First-principles data

When Ge(110) with a ZnSnAs2(110) overlayer is calculated with r²SCAN+rVV10 with dielectric-dependent hybrid r²SCAN band edges (remark: not checked against measurements), the valence-band edge of ZnSnAs2 above that of Ge is -0.44 eV and the conduction-band edge of ZnSnAs2 above that of Ge is -0.43 eV. We ran r2SCAN on zirconium in silver and found that its d(SFE)/dc is 0.723 mJ/m² per at.%, its stacking fault energy of the pure metal is 18.212 mJ/m² and its volume increase per atom of solute in solid solution is 4.827 Å³. We ran r²SCAN+rVV10 on Lu2Sn2O7(110) covered by MgWO4(110) and found that its work of separation (WoS) is 1.19 J/m^2, its shortest film–substrate distance is 2.01 Å and its dipole potential step across the interface is 0.86 eV. We ran r²SCAN+rVV10 with HSE06 band edges on monolayer MoSe2 on Cu(110) (remark: this method failed a lab check: a barrier's change between two contacts, against spectra) and found that its n-type SBH is 0.593 eV and its p-type SBH is 1.212 eV. When HfZn2 on diamond(111) is calculated with r²SCAN with HSE06 band edges (remark: this method failed its lab check), the n-type SBH is 4.10 eV and the p-type SBH is 1.20 eV. We ran r²SCAN+rVV10 on 1L-WSe2 covered by LaScO3(100) (remark: this method missed its lab check) and found that its static dielectric constant κ of the film's parent bulk crystal perpendicular to the interface is 28.2 and its electronic contribution to the film material's bulk dielectric constant along the normal is 4.65. We ran HSE06 with r²SCAN's spin-orbit shift on 1L-PtSSe/1L-In2Se3-oct and found that its theoretical bandgap of In2Se3-oct is 1.504 eV and its theoretical bandgap of PtSSe is 2.111 eV. We ran r²SCAN+rVV10 with HSE06 band edges on RuSi(100) with a SrGd2O4(001) overlayer (remark: 4f levels left out) and found that its valence-band edge of SrGd2O4 above that of RuSi is -2.56 eV and its conduction-band edge of SrGd2O4 above that of RuSi is 1.83 eV. When GaP/In0.1875Al0.4375Ga0.375P grown on GaP(001) is calculated with HSE06+SOC, the conduction-band edge of In0.1875Al0.4375Ga0.375P above that of GaP is -0.300 eV, the valence-band edge of GaP above that of In0.1875Al0.4375Ga0.375P is 0.161 eV, the theoretical bandgap of GaP is 2.218 eV and the theoretical bandgap of In0.1875Al0.4375Ga0.375P is 2.079 eV. We ran r2SCAN on sulfur replacing nitrogen at the TiN(111)-on-GaN(10-10) interface (at a coverage of 0.76 × 10¹⁴ atoms cm⁻²) (remark: the contact is strongly strained; the reference site may not be converged; an idealized interface; this method failed its lab check on Si and Ge) and found that its ΔE_seg (GaN bulk → interface) is -1.71 eV and its ΔE_seg (TiN bulk → interface) is -2.17 eV. We ran r²SCAN+rVV10 with HSE06 band edges on SnSe(100) [Pnma] with a GaSb(110) overlayer and found that its valence-band edge of GaSb above that of SnSe is 1.06 eV and its conduction-band edge of GaSb above that of SnSe is 0.70 eV. We ran r²SCAN+rVV10 on Pnma NiGe(101) on Pm-3m ScAl3(110) and found that its work of separation (WoS) is 2.70 J/m^2, its shortest film–substrate distance is 2.33 Å and its Φ(NiGe) − Φ(ScAl3) is 1.16 eV.